Task: estimate the one-shot HSE06 on r2SCAN+rVV10 orbitals and geometries result for a Pca2_1 HfO$_2$ (100) slab in vacuum (6 cation layers) (polar axis c, 1×2 cell, bare, doped with 2 N for O and 1 O vacancy per 51 Å² cell, dopants in the outermost cation layer) (remark: not checked against measurements; the doped film is only metastable).
Answer: N solution energy E$_{sol}$ (NH$_3$ as source, H$_2$O as by-product) 2.586 eV per N

Q: What does r2SCAN on r2SCAN+rVV10 geometries give for a free-standing (101) slab of tetragonal (P42/nmc) Hf$_{0.5}$Zr$_{0.5}$O$_2$ with 6 cation layers (indexed on a 3.6 × 3.6 × 5.2 Å cell, Hf and Zr in alternate planes, bare, doped with 2 N for O and 1 O vacancy per 45 Å² cell, dopants in the outermost cation layer) (remark: not checked against measurements; the doped film is only metastable)?
A: The N solution energy E$_{sol}$ (NH$_3$ as source, H$_2$O as by-product) is 2.572 eV per N and the ΔE$_{vac}$(doped) − ΔE$_{vac}$(undoped) with ΔE$_{vac}$ taken as dopant-side face minus far face is 0.22 eV.